Simulation summary

Q: What does r2SCAN give for trigonal K2S9Sc6 (space group P-31m)?
A: The volume is 22.5 Å³/atom.

Task: estimate the r2SCAN result for tetragonal ordered Ba0.5Sr0.5F2 (space group P4/mmm).
Answer: formation energy -4.20 eV/atom

Q: What does HSE06 give for tetragonal copper(II) gallate (CuGa2O4) (space group P4122)?
A: The formation energy is -1.58 eV/atom.
In the lab, CuGa2O4 (Fd-3m) shows a formation enthalpy of -1228 kJ/mol (298 K).

Task: estimate the r2SCAN result for ortho-II YBCO6.5.
Answer: magnetic moment 0.00 μB/atom

Task: estimate the r2SCAN+rVV10 with the RPA's correction result for neutral v_W in 2H-tungsten diselenide (space group P63/mmc).
Answer: energy of a vacancy of W with the RPA's correction 5.90 eV

Task: estimate the a learned potential (on structures that it relaxed and DFT didn't) result for GaVO4 (space group Cmcm) (ion: H, by: interstitial, directions: 1).
Answer: migration barrier for interstitial H along the easiest path, by a learned potential 0.39 eV

Q: What does r2SCAN give for orthorhombic Co2Ge3Pt3 (space group Pbam)?
A: The magnetic moment is 0.00 μB/atom.

Task: estimate the r2SCAN result for monoclinic Ba8Hf6O21 (space group C2).
Answer: density 7.80 g/cm³ and cohesive energy 6.70 eV/atom